1. a 6-atom In cluster on bare β-Si3N4(0001), unreacted with the surface: rev-vdW-DF2 (remark: the same calculation in r2SCAN+rVV10 missed its lab check; the surface is metastable, as it has a lower form) energy change on going from the flat-lying to the heaped or upright form 1.20 eV
2. ZrCl4 adsorbed on bare Cu(110), coverage 0.93 per nm², intact: r2SCAN+rVV10 (remark: this method missed its lab check) adsorption energy (negative if bound) -2.77 eV
3. reaction Ti(N(CH3)2)2Cl2* → Ti(N(CH3)2)2Cl* + Cl* on Al-terminated Al3Ti(110) precovered with 2.9 CH3CH(CH2)CH3 per nm², surface cell area 1.4 nm²: r2SCAN+rVV10//rev-vdW-DF2 (remark: the same calculation in rev-vdW-DF2 missed its lab check on clean surfaces' barriers; the layer rearranges into a higher form than its reference, and a lower one may exist; the barrier may be too high, as the path starts above the reactants' lowest state; the search may have missed a lower arrangement of the layer) activation energy from the adsorbed reactant 0.74 eV
4. S solute at the Ru(0001)∥BLG coincidence-lattice interface, one solute atom per 0.82 nm², matched at 13:16 surface cells, rotated by 13.9°, graphene strained by -1% and -1%: r2SCAN+rVV10 (remark: not checked against measurements; an idealized interface, with no sites tried inside the graphene) fracture-surface segregation energy of a solute in Ru, from a bulk substitutional site to the Ru fracture surface, negative if bound -4.80 eV
5. gas-phase dissociative ionization e⁻ + Se(tBu)2 → Se(tBu)⁺ + tBu + 2 e⁻: ωB97M-V//ωB97X-D3(BJ) (remark: not checked against measurements) thermochemical threshold Eth(0 K) 10.74 eV
6. tetragonal molybdenum disilicide (#139), free-standing (110) nanofilm (thickness 2.27 nm), conduction along [1-1-1] at 300 K, 10 atomic planes thick: RPBE on rescaled r2SCAN geometries (remark: not checked against measurements) ballistic conductance normalised to width 7.52 G₀/nm, Sharvin conductance per unit cross section GSh/A 0.255 ×10¹⁵ S/m², ballistic conductance per unit area relative to bulk 1.76, fraction of bulk conductivity at the same constant scattering time 1.05
7. Si dangling bond backed by two Si and one O, with the dangling-bond Si swapped for Sb, near the HfO2 interface on Si(001), interface 2 (lower Si(001) face in contact with HfO2), 0.6 Å into the Si: HISS (remark: one site in one model; a metastable level in HSE06; the same calculation in HSE06 missed its lab check) Fermi energy relative to the Si VBM at which charge states -1 and -2 are equally stable 1.39 eV
8. 4H-silicon carbide (#186), molybdenum dopant on a silicon site, 4H, Si(k) site, charge state +1, 1 unpaired electron, free-carrier scattering neglected, defect concentration 1×10²⁰ cm⁻³: PBEsol (partly with r2SCAN force constants) + T-matrix and Boltzmann transport (remark: the same calculation in r2SCAN missed its lab check on dopants that give free carriers; leaves out scattering by the defect's spin or reorientation; rough, as its electronic state depends on the k-points; the force constants are rough; sensitive to a small gap between the defect's levels) average mass-only phonon-defect scattering rate at 2 THz 0.59 ns⁻¹, average mass-only phonon-defect scattering rate at 3 THz 4.2 ns⁻¹, average mass-only phonon-defect scattering rate at 4 THz 25 ns⁻¹, average mass-only phonon-defect scattering rate at 6 THz 300 ns⁻¹, average mass-only phonon-defect scattering rate at 8 THz 75 ns⁻¹, average mass-only phonon-defect scattering rate at 12 THz 59 ns⁻¹
9. polar orthorhombic (Pca21) ZrO2 with Ca on 6.25% of the cation sites and compensating vacancies on 3.12% of the O sites, (111) film at 0% biaxial strain, one quasi-random Zr30Ca2O62 cell: DFT-PBEsol (remark: not checked against measurements; the polar phase is strongly distorted) lattice parameter a 5.202 Å, cell parameter b 5.085 Å, c lattice parameter 5.135 Å
10. amorphous InGaZnO4 of low density (5.53 g/cm³), O atom (neighbours In at 2.09 Å (which has 5 O), In at 2.14 Å (4 O), In at 2.21 Å (5 O), In at 2.21 Å (6 O)), defect-free, quenched sample 7, 1 eV broadening, energy scale calibrated to ZnO's measured peak: r2SCAN with a full core hole (remark: such values missed their lab check; a learned potential made the glass) oxygen K-edge photoabsorption onset (defined by σ reaching 0.25 Mb) 531.91 eV, O K-edge XAS intensity-weighted average energy (IWAE, 528–548 eV) 538.28 eV, X-ray absorption peak energy Ep (O K edge, 1st of 3 peaks) 533.9 eV, photon energy of O K-edge absorption peak 2 of 3 537.5 eV, O K-edge absorption peak energy (3rd of 3 peaks) 540.6 eV
11. tetragonal zirconium trialuminide (#139), free-standing (101) nanofilm (thickness 2 nm), D0_23 structure, 41-layer slab, both surfaces Al-terminated, cut plane 0.49 Å above the next Al layer, T = 300 K, current along [010]: RPBE on rescaled r2SCAN geometries (remark: not checked against measurements) ballistic conductance normalised to width 9.26 G₀/nm, Sharvin conductance per unit cross section GSh/A 0.356 ×10¹⁵ S/m², ballistic conductance per unit area relative to bulk 0.832, fraction of bulk conductivity at the same constant scattering time 0.452
12. hafnon (hafnium orthosilicate), platinum dopant on a silicon site: DD-RSH-CAM (remark: spin-orbit coupling matters here, and is left out; less sure for a partly filled d or f shell) (-1/-2) double acceptor level above the valence band 5.15 eV, (-1/-2) double acceptor level below the conduction band 3.75 eV
13. amorphous oxide of In and Ga in the atomic ratio 1:2, O atom (bonded to 3 Ga; to 1 In and 2 Ga without the defect; 3.47 Å from the defect) at interstitial H (charge +1; as a hydroxyl; nearest metals Ga at 2.3 Å, Ga at 2.7 Å, In at 2.7 Å, Ga at 2.8 Å and Ga at 2.9 Å): DFT-r2SCAN (remark: not checked against measurements; a learned potential made the glass; includes a lasting rearrangement of the glass; without the cell's charged background, about 0.2 eV higher per unit of positive charge; with the core hole its sign may differ) ΔEB(O 1s, initial state) with respect to the pristine-film O average 0.36 eV, initial-state contribution to the O 1s binding energy shift, referenced to the same atom with no defect present 0.38 eV
14. cubic ScAl (#221), tantalum diffusion via vacancies, at a Sc lattice site with a paired Sc vacancy, rich limits bounded by the pure elements or by spontaneously forming vacancies, no competing compounds included: PBEsol on r2SCAN geometries (remark: the same calculation in r2SCAN missed its lab check; diffusion in real samples may be far faster) activation energy of diffusion with equilibrium vacancies, Sc-rich 2.91 eV, activation energy of diffusion with equilibrium vacancies, Al-rich 1.98 eV
15. CH4 on H-terminated Ge(111), all top-layer Ge dangling bonds capped by H, intact molecule, surface coverage 0.80 nm^-2: r2SCAN+rVV10 net Bader charge of the adsorbate -0.01 e, change in vacuum level on adsorption -0.02 eV
16. amorphous In-Zn oxide (In:Zn = 1:3), O atom (bonded to 1 In and 3 Zn; 2.92 Å from the defect) at interstitial H (charge +1; as a hydroxyl; nearest metals Zn at 2.2 Å, Zn at 2.3 Å, Zn at 2.5 Å, Zn at 2.7 Å and Zn at 2.7 Å): HSE06 on r2SCAN geometries (remark: such values missed their lab check; a learned potential made the glass) ¹⁷O C_Q -1.58 MHz